Calculated properties

| Crystal | Space group | Method | Result |
|---|---|---|---|
| K₂CoBr₂F₂ | C2/m, No. 12 | r²SCAN+U | average partial charge on potassium by Bader partitioning 0.87 e; average partial charge on cobalt by Bader partitioning 1.33 e; average partial charge on bromine by Bader partitioning -0.72 e; average partial charge on fluorine by Bader partitioning -0.82 e |
| Ni₂AuSn₄ | R-3m, No. 166 | r2SCAN | average partial charge on nickel by Bader partitioning -0.45 e; average partial charge on gold by Bader partitioning -0.78 e; average partial charge on tin by Bader partitioning 0.42 e |
| TaPd₃Au₂ | Cmmm, No. 65 | r2SCAN | average partial charge on tantalum by Bader partitioning 1.68 e; average partial charge on palladium by Bader partitioning -0.27 e; average partial charge on gold by Bader partitioning -0.44 e |
| C11H15BINO4 | P21 | r²SCAN+rVV10 | average partial charge on carbon by Bader partitioning 0.11 e; average partial charge on hydrogen by Bader partitioning 0.20 e; average partial charge on boron by Bader partitioning 2.31 e; average partial charge on oxygen by Bader partitioning -1.37 e; average partial charge on nitrogen by Bader partitioning -1.09 e; average partial charge on iodine by Bader partitioning 0.09 e |
| Na₄Y₃SbTe₈ | R-3m, No. 166 | r²SCAN+rVV10 | average partial charge on sodium by Bader partitioning 0.85 e; average partial charge on yttrium by Bader partitioning 1.87 e; average partial charge on antimony by Bader partitioning 0.76 e; average partial charge on tellurium by Bader partitioning -1.22 e |
| Sr₄Ag₃Au₅ | Pm, No. 6 | r2SCAN | average partial charge on strontium by Bader partitioning 1.42 e; average partial charge on silver by Bader partitioning -0.38 e; average partial charge on gold by Bader partitioning -0.91 e |
| TiRhCuZn | F-43m, No. 216 | r2SCAN | average partial charge on titanium by Bader partitioning 1.47 e; average partial charge on rhodium by Bader partitioning -1.21 e; average partial charge on copper by Bader partitioning -0.40 e; average partial charge on zinc by Bader partitioning 0.14 e |
| Ca2Au15Sb2 | R-3m | r2SCAN | average partial charge on calcium by Bader partitioning 1.52 e; average partial charge on gold by Bader partitioning -0.25 e; average partial charge on antimony by Bader partitioning 0.32 e |
| YP2O7 | Pa-3 | r2SCAN | average partial charge on yttrium by Bader partitioning 2.40 e; average partial charge on phosphorus by Bader partitioning 3.93 e; average partial charge on oxygen by Bader partitioning -1.47 e |
| Fe₂CoPt₃ | Cmmm, No. 65 | r2SCAN | average partial charge on iron by Bader partitioning 0.79 e; average partial charge on cobalt by Bader partitioning 0.54 e; average partial charge on platinum by Bader partitioning -0.71 e |
| K3ReH8 | I-42m | r2SCAN | average partial charge on potassium by Bader partitioning 0.81 e; average partial charge on rhenium by Bader partitioning 1.00 e; average partial charge on hydrogen by Bader partitioning -0.43 e |
| C19H13ClN2 | P-1 | r²SCAN+rVV10 | average partial charge on carbon by Bader partitioning 0.11 e; average partial charge on hydrogen by Bader partitioning 0.06 e; average partial charge on nitrogen by Bader partitioning -1.29 e; average partial charge on chlorine by Bader partitioning -0.25 e |
| TaCo₂B₃ | Pnma, No. 62 | r2SCAN | average partial charge on tantalum by Bader partitioning 1.68 e; average partial charge on cobalt by Bader partitioning 0.09 e; average partial charge on boron by Bader partitioning -0.62 e |
| Rb₂Cd(SeO₃)₂ | R-3m, No. 166 | r2SCAN | average partial charge on rubidium by Bader partitioning 0.88 e; average partial charge on cadmium by Bader partitioning 1.36 e; average partial charge on selenium by Bader partitioning 1.97 e; average partial charge on oxygen by Bader partitioning -1.18 e |
| Sr₂NiPt₃Ge₄ | P-4m2, No. 115 | r2SCAN | average partial charge on strontium by Bader partitioning 1.42 e; average partial charge on nickel by Bader partitioning -0.16 e; average partial charge on platinum by Bader partitioning -1.16 e; average partial charge on germanium by Bader partitioning 0.20 e |
| AgHfO(PO4) | C2/c | r2SCAN | average partial charge on silver by Bader partitioning 0.71 e; average partial charge on hafnium by Bader partitioning 2.80 e; average partial charge on phosphorus by Bader partitioning 3.89 e; average partial charge on oxygen by Bader partitioning -1.48 e |
| Np2O2Cl4F | C2/m | r²SCAN+U | average partial charge on neptunium by Bader partitioning 2.63 e; average partial charge on oxygen by Bader partitioning -1.02 e; average partial charge on chlorine by Bader partitioning -0.62 e; average partial charge on fluorine by Bader partitioning -0.74 e |
| La₂CrPd₃As₄ | P-4m2, No. 115 | r2SCAN | average partial charge on lanthanum by Bader partitioning 1.62 e; average partial charge on chromium by Bader partitioning 0.69 e; average partial charge on palladium by Bader partitioning -0.49 e; average partial charge on arsenic by Bader partitioning -0.62 e |
| Bi₂GeO₅ | Pnma, No. 62 | r2SCAN | average partial charge on bismuth by Bader partitioning 1.99 e; average partial charge on germanium by Bader partitioning 2.46 e; average partial charge on oxygen by Bader partitioning -1.29 e |
| LaLuS3 | Cmcm | r2SCAN | average partial charge on lanthanum by Bader partitioning 1.94 e; average partial charge on lutetium by Bader partitioning 1.99 e; average partial charge on sulfur by Bader partitioning -1.31 e |
| BaYCoMnO₅ | P4mm, No. 99 | r²SCAN+U | average partial charge on barium by Bader partitioning 1.56 e; average partial charge on yttrium by Bader partitioning 2.24 e; average partial charge on cobalt by Bader partitioning 1.34 e; average partial charge on manganese by Bader partitioning 1.66 e; average partial charge on oxygen by Bader partitioning -1.36 e |
| Fe₇Ga₃ | C2/m, No. 12 | r2SCAN | average partial charge on iron by Bader partitioning 0.05 e; average partial charge on gallium by Bader partitioning -0.11 e |
| C₁₈H₁₅NO₅ | Cc, No. 9 | r²SCAN+rVV10 | average partial charge on carbon by Bader partitioning 0.32 e; average partial charge on hydrogen by Bader partitioning 0.09 e; average partial charge on oxygen by Bader partitioning -1.18 e; average partial charge on nitrogen by Bader partitioning -1.21 e |
| TiNb₃O₆ | R-3, No. 148 | r²SCAN+U | average partial charge on titanium by Bader partitioning 2.35 e; average partial charge on niobium by Bader partitioning 1.74 e; average partial charge on oxygen by Bader partitioning -1.26 e |
| Ti₃Nb | Amm2, No. 38 | r2SCAN | average partial charge on titanium by Bader partitioning 0.22 e; average partial charge on niobium by Bader partitioning -0.66 e |
| InBi2 | I4/mmm | r²SCAN+rVV10 | average partial charge on indium by Bader partitioning 0.22 e; average partial charge on bismuth by Bader partitioning -0.11 e |
| ErFe₄B | P6/mmm, No. 191 | r2SCAN | average partial charge on erbium by Bader partitioning 1.54 e; average partial charge on iron by Bader partitioning -0.17 e; average partial charge on boron by Bader partitioning -0.85 e |
| C₈H₉N₃O₂ | P-1, No. 2 | r²SCAN+rVV10 | average partial charge on carbon by Bader partitioning 0.69 e; average partial charge on hydrogen by Bader partitioning 0.08 e; average partial charge on oxygen by Bader partitioning -1.16 e; average partial charge on nitrogen by Bader partitioning -1.31 e |
| LaMgPd4Zn2 | R-3m | r2SCAN | average partial charge on lanthanum by Bader partitioning 1.54 e; average partial charge on magnesium by Bader partitioning 1.60 e; average partial charge on palladium by Bader partitioning -0.91 e; average partial charge on zinc by Bader partitioning 0.25 e |
| CaY₂ScBi₄ | P2/m, No. 10 | r²SCAN+rVV10 | average partial charge on calcium by Bader partitioning 1.37 e; average partial charge on yttrium by Bader partitioning 1.69 e; average partial charge on scandium by Bader partitioning 1.57 e; average partial charge on bismuth by Bader partitioning -1.58 e |
| Ca₄PdZn | P4/mmm, No. 123 | r2SCAN | average partial charge on calcium by Bader partitioning 1.16 e; average partial charge on palladium by Bader partitioning -2.09 e; average partial charge on zinc by Bader partitioning -2.54 e |
| K₃VSi₂O₇ | Cmcm, No. 63 | r²SCAN+U | average partial charge on potassium by Bader partitioning 0.84 e; average partial charge on vanadium by Bader partitioning 2.05 e; average partial charge on silicon by Bader partitioning 3.31 e; average partial charge on oxygen by Bader partitioning -1.60 e |